First-principles data

Q: What does DD-PBE0 + transition-state theory with r2SCAN prefactors give for oxygen vacancy in amorphous InGaZnO$_4$ (cooling rate 3 K/ps) (averaged over sites) (remark: a learned potential made the glass; not checked against measurements)?
A: The lg(k/s⁻¹) of lowest-barrier vacancy hopping at 100 °C in charge state +2 is 2.8 and the lg(k/s⁻¹) of lowest-barrier vacancy hopping at 250 °C in charge state +2 is 5.8.

Task: estimate the HISS + transition-state theory with r2SCAN prefactors result for an H-occupied O vacancy in amorphous In-Si oxide with In:Si = 5:1 (averaged over sites) (remark: a learned potential made the glass; not checked against measurements; in r2SCAN it would probably ionise first at some sites).
Answer: base-10 logarithm of the transition-state-theory rate (per second) for metal-bound H to hydroxyl conversion over the lowest barrier, q = +1, 100 °C -4.8, base-10 logarithm of the transition-state-theory rate (per second) for metal-bound H to hydroxyl conversion over the lowest barrier, q = +1, 250 °C 0.3 and base-10 logarithm of the transition-state-theory rate (per second) for metal-bound H to hydroxyl conversion over the lowest barrier, q = +1, 400 °C 3.2

Q: What does HSE06 + transition-state theory with r2SCAN prefactors give for an interstitial N$_2$ in amorphous InGaZnO_x (In:Ga:Zn = 2:2:1) (mean over sites next to voids) (remark: a learned potential made the glass; not checked against measurements; a lower hop is often missed; one hop doesn't show how mobile it is)?
A: The log10 of the lowest-barrier hop rate per second for N$_2$ migration, charge 0, at 100 °C is -4.3, the log10 of the lowest-barrier hop rate per second for N$_2$ migration, charge 0, at 250 °C is 0.5 and the log10 of the lowest-barrier hop rate per second for N$_2$ migration, charge 0, at 400 °C is 3.2.

Q: What does r2SCAN + transition-state theory give for O_i in a-In-Ga-Zn-O (In:Ga:Zn = 2:1:3) (averaged over sites) (remark: a learned potential made the glass; not checked against measurements; it may sooner change its charge at some sites; a lower hop is often missed)?
A: The log₁₀(k/s⁻¹) for the lowest-barrier hop of the excess oxide ion, q = -2, 100 °C is 0.1, the log₁₀(k/s⁻¹) for the lowest-barrier hop of the excess oxide ion, q = -2, 250 °C is 3.8 and the log₁₀(k/s⁻¹) for the lowest-barrier hop of the excess oxide ion, q = -2, 400 °C is 5.8.

Q: What does HSE06 + transition-state theory with r2SCAN prefactors give for an H-occupied O vacancy in amorphous In-La oxide with In:La = 5:1 (averaged over sites) (remark: a learned potential made the glass; not checked against measurements; in r2SCAN it would probably ionise first at some sites)?
A: The log10(rate/s⁻¹) at T = 100 °C, metal-bound H hopping to another metal by the lowest-barrier path, charge +1 is -17.3, the log10(rate/s⁻¹) at T = 250 °C, metal-bound H hopping to another metal by the lowest-barrier path, charge +1 is -8.5 and the log10(rate/s⁻¹) at T = 400 °C, metal-bound H hopping to another metal by the lowest-barrier path, charge +1 is -3.6.

Task: estimate the HSE06 + transition-state theory with r2SCAN prefactors result for H_i in a-In-Si-Zn-O (In:Si:Zn = 3:1:2) (averaged over sites) (remark: a learned potential made the glass; not checked against measurements).
Answer: log10 of the proton hop rate (s⁻¹) to another O, lowest-barrier hop, charge state +1, 100 °C 4.9, log10 of the proton hop rate (s⁻¹) to another O, lowest-barrier hop, charge state +1, 250 °C 7.3 and log10 of the proton hop rate (s⁻¹) to another O, lowest-barrier hop, charge state +1, 400 °C 8.7

Task: estimate the HSE06 + transition-state theory with r2SCAN prefactors result for interstitial H$_2$ in amorphous Ga-Zn-O (Ga:Zn = 2:1) (mean over sites next to voids) (remark: a learned potential made the glass; not checked against measurements).
Answer: log10 of the lowest-barrier reaction rate (per second) from H$_2$ to metal-bound H and hydroxyl at 100 °C in charge state 0 2.4

Task: estimate the HSE06 (relaxed in HSE06) + transition-state theory with r2SCAN prefactors result for H_i in a-In-Ga-Sn-O (In:Ga:Sn = 1:1:1) (averaged over sites) (remark: a learned potential made the glass; not checked against measurements; in r2SCAN it would probably ionise first at some sites).
Answer: log10(rate/s⁻¹) at T = 100 °C, metal-bound H hopping to another metal by the lowest-barrier path, charge -1 4.2, log10(rate/s⁻¹) at T = 250 °C, metal-bound H hopping to another metal by the lowest-barrier path, charge -1 6.8 and log10(rate/s⁻¹) at T = 400 °C, metal-bound H hopping to another metal by the lowest-barrier path, charge -1 8.3

Q: What does r2SCAN + transition-state theory give for interstitial O in amorphous In-Ga-Zn oxide (In:Ga:Zn = 2:1:1) (mean over sites) (remark: a learned potential made the glass; not checked against measurements; it may sooner change its charge at most sites; a lower hop is often missed; leaves out hops that are too fast for the theory, which lowers the mean)?
A: The log₁₀(k/s⁻¹) for the lowest-barrier hop of the excess oxide ion, q = -2, 400 °C is 5.9.

Task: estimate the HSE06 (relaxed in HSE06) + transition-state theory with r2SCAN prefactors result for interstitial F in amorphous In-Ga-Zn oxide (In:Ga:Zn = 1:3:2) (mean over sites) (remark: a learned potential made the glass; not checked against measurements; a lower hop is often missed; one hop doesn't show how mobile it is).
Answer: log₁₀ of the minimum-barrier F site-to-site hop rate (per s), charge -1, at 100 °C -2.3, log₁₀ of the minimum-barrier F site-to-site hop rate (per s), charge -1, at 250 °C 2.1 and log₁₀ of the minimum-barrier F site-to-site hop rate (per s), charge -1, at 400 °C 4.5

Q: What does HISS + transition-state theory with r2SCAN prefactors give for V_O defect in amorphous In-Zn oxide, In/Zn = 2/1 (averaged over sites) (remark: a learned potential made the glass; not checked against measurements)?
A: The lg(k/s⁻¹) of lowest-barrier vacancy hopping at 100 °C in charge state +2 is 2.3 and the lg(k/s⁻¹) of lowest-barrier vacancy hopping at 250 °C in charge state +2 is 5.4.

Task: estimate the HSE06 (relaxed in HSE06) + transition-state theory with r2SCAN prefactors result for interstitial O in amorphous In-Ga-Zn oxide (In:Ga:Zn = 1:3:6) (mean over sites) (remark: a learned potential made the glass; not checked against measurements; it may sooner change its charge at some sites; a lower hop is often missed).
Answer: log₁₀(k/s⁻¹) for the lowest-barrier hop of the excess oxide ion, q = -2, 100 °C 2.2, log₁₀(k/s⁻¹) for the lowest-barrier hop of the excess oxide ion, q = -2, 250 °C 5.3 and log₁₀(k/s⁻¹) for the lowest-barrier hop of the excess oxide ion, q = -2, 400 °C 6.9